crystal  space group  system  measured  method  remark  work function Φ [eV]
FeB-type titanium monosilicide(001) surface  -  5.0 Å thick layer  -  DFT-PBEsol  -  4.45
W  -  (110) film, about 9 Å thick, with Mo for the outermost W  -  DFT (LDA)  -  4.90
Ti3CN2(001) surface  Immm  18.2 Å thick layer  -  DFT-PBE  -  2.96
ScSbSeTe2  R3m  sheet, 2 layers  -  DFT (LDA)  doubtful  3.58
scandium phosphide(11-20) surface  P63/mmc  7.4 Å thick layer  -  DFT-PBEsol  -  4.23
copper(II) selenide(110) surface  F-43m  7.6 Å thick layer  -  DFT (r2SCAN)  -  5.74
ordered Ta0.5Nb0.5Ga3(010) surface  C2/m  3.8 Å thick layer  -  DFT-PBE  -  4.23
Pt2Mo-type VNi2  Immm  (001) surface, 11.3 Å film  -  optB86b-vdW  -  5.09
RuMo(11-20) surface  P-6m2  6.8 Å thick layer  -  DFT-PBEsol  -  4.24
MoTaN(100) surface  P4/nmm  7.7 Å thick layer  -  DFT-PBE  -  3.96
orthorhombic PtSi  Pnma  (001) surface, 5.9 Å film  PtSi (Pnma): work function 5.4 eV (300 K)  BLYP  -  4.34
cobalt distannide(101) surface  I4/mcm  4.1 Å thick layer  -  DFT-PBE  -  4.40
hcp copper(0001) surface  -  10.3 Å thick layer  Cu (phase not stated): work function 4.65 eV (polycrystal or average over low-index faces)  DFT-PBEsol  -  4.92
tantalum tetratelluride  -  (110)-oriented slab, around 9 angstroms thick, outermost tellurium swapped out for sulfur  -  MS2  -  4.26
LaScTe  -  (100) film, about 9 Å thick (on the ordered crystal's own axes), with W for the outermost Sc  -  DFT-PBE  -  2.73
ordered Hf0.6Zr0.4C(010) surface  Immm  6.9 Å thick layer  -  DFT-PBEsol  -  3.97